## the gas-phase dissociation SnCl3(OiPr) → SnCl3 + OiPr
ωB97M-V//ωB97X-D3(BJ) results
remark: not checked against measurements
bond dissociation energy at 0 K: 3.15 eV

## gas-phase dissociation Ir(acac) → Ir + acac, acac: acetylacetonato
ωB97M-V//ωB97X-D3(BJ) results
remark: not checked against measurements; includes a large, rough spin-orbit shift
bond dissociation energy at 0 K: 3.09 eV

## the gas-phase dissociation FeBr(CO) → FeBr + CO
r²SCAN-D4//ωB97X-D3(BJ) results
remark: not checked against measurements; a ground state's spin is unsure
bond dissociation energy at 0 K: 2.16 eV

## gas-phase dissociation tBuBr → tBu + Br, parent molecule: tert-butyl bromide
r²SCAN-D4//ωB97X-D3(BJ) results
remark: not checked against measurements
bond dissociation energy at 0 K: 2.77 eV

## gas-phase dissociation SiF4(py) → SiF3(py) + F, py: pyridine
r²SCAN-D4//ωB97X-D3(BJ) results
remark: not checked against measurements
bond dissociation energy at 0 K: 5.58 eV

## removal of one hydrogen atom from an isolated WHCl4 molecule to leave WCl4
PBE0-D3(BJ)//ωB97X-D3(BJ) results
remark: not checked against measurements
bond dissociation energy at 0 K: 1.83 eV

## gas-phase dissociation Al(iPr)Cl → AlCl + iPr
ωB97M-V//ωB97X-D3(BJ) results
remark: not checked against measurements
bond dissociation energy at 0 K: 0.91 eV

## the gas-phase dissociation PCl2(SMe) → PCl(SMe) + Cl
CCSD(T)//ωB97X-D3(BJ) results
remark: not checked against measurements
bond dissociation energy at 0 K: 3.27 eV

## removal of one iodine atom from an isolated SiHCl2I molecule to leave SiHCl2
B2GP-PLYP-D3(BJ)//ωB97X-D3(BJ) results
remark: not checked against measurements
bond dissociation energy at 0 K: 3.12 eV

## gas-phase dissociation SeH(OtBu) → SeH + OtBu
ωB97M-V//ωB97X-D3(BJ) results
remark: not checked against measurements
bond dissociation energy at 0 K: 2.16 eV

## cleavage of the Ir(NH2)2–NH2 bond in gas-phase Ir(NH2)3
B2GP-PLYP-D3(BJ)//ωB97X-D3(BJ) results
remark: not checked against measurements; includes a large, rough spin-orbit shift
bond dissociation energy at 0 K: 3.49 eV

## gas-phase dissociation RhCp(CO)(PF3) → Rh(CO)(PF3) + Cp
ωB97M-V//ωB97X-D3(BJ) results
remark: not checked against measurements
bond dissociation energy at 0 K: 3.78 eV

## the gas-phase dissociation NiPr → (CH3)2CN + H, parent molecule: isopropylnitrene
B2GP-PLYP-D3(BJ)//ωB97X-D3(BJ) results
remark: not checked against measurements
bond dissociation energy at 0 K: 1.11 eV

## gas-phase dissociation TaCl5(NHMe2) → TaCl4(NHMe2) + Cl
PBE0-D3(BJ)//ωB97X-D3(BJ) results
remark: not checked against measurements
bond dissociation energy at 0 K: 3.67 eV

## gas-phase dissociation BMe(OH) → B(OH) + CH3
B2GP-PLYP-D3(BJ)//ωB97X-D3(BJ) results
remark: not checked against measurements
bond dissociation energy at 0 K: 2.40 eV

## gas-phase dissociation WO2H(OiPr) → W(O)H(OiPr) + O
PBE0-D3(BJ)//ωB97X-D3(BJ) results
remark: not checked against measurements
bond dissociation energy at 0 K: 7.27 eV

## gas-phase dissociation AlCl2(NMe2) → AlCl(NMe2) + Cl
r²SCAN-D4//ωB97X-D3(BJ) results
remark: not checked against measurements
bond dissociation energy at 0 K: 5.00 eV

## removal of one oxygen atom from an isolated BOI molecule to leave BI
B2GP-PLYP-D3(BJ)//ωB97X-D3(BJ) results
remark: not checked against measurements
bond dissociation energy at 0 K: 8.59 eV

## the gas-phase dissociation AsCl2(OEt) → AsCl2 + OEt
ωB97M-V//ωB97X-D3(BJ) results
remark: not checked against measurements; a structure keeps a stray imaginary mode
bond dissociation energy at 0 K: 3.13 eV

## gas-phase dissociation SiF2(NHMe) → SiF(NHMe) + F
ωB97M-V//ωB97X-D3(BJ) results
remark: not checked against measurements
bond dissociation energy at 0 K: 4.32 eV

## gas-phase dissociation IrCp(N2) → Ir(N2) + Cp
r²SCAN-D4//ωB97X-D3(BJ) results
remark: not checked against measurements
bond dissociation energy at 0 K: 3.57 eV

## cleavage of the CFBr–CF2 bond in gas-phase C2F3Br, parent molecule: bromotrifluoroethylene
B2GP-PLYP-D3(BJ)//ωB97X-D3(BJ) results
remark: not checked against measurements
bond dissociation energy at 0 K: 3.68 eV

## the gas-phase dissociation CF3OCH3 → CF3OCH2 + H, parent molecule: methyl trifluoromethyl ether
PBE0-D3(BJ)//ωB97X-D3(BJ) results
remark: not checked against measurements
bond dissociation energy at 0 K: 4.11 eV

## gas-phase dissociation MnMe(CO)4 → MnMe(CO)3 + CO
B2GP-PLYP-D3(BJ)//ωB97X-D3(BJ) results
remark: not checked against measurements; a ground state's spin is unsure
bond dissociation energy at 0 K: 1.73 eV